Computed values

| Formula | Symmetry | Functional | G [GPa] | Young's modulus [GPa] | Poisson's coefficient ν | Density [g/cc] | Bulk modulus under hydrostatic loading [GPa] | Universal anisotropy |
|---|---|---|---|---|---|---|---|---|
| orthorhombic intermetallic ThCo | #63 | r2SCAN | 22.5 | 63.0 | 0.40 | 11.8 | 100 | 3.5 |
| orthorhombic Sr3InAs3 (strontium indium arsenide) | #62 | r²SCAN+rVV10 | 26.3 | 65.3 | 0.24 | 4.89 | 41.7 | 0.21 |
| monoclinic RhIr3Ge4 (rhodium iridium germanide) | #6 | r2SCAN | 66.9 | 179 | 0.33 | 13 | 169 | 1.6 |
| tetragonal intermetallic Co2PdPt9 | #123 | r2SCAN | 90.6 | 242 | 0.34 | 18.6 | 245 | 0.34 |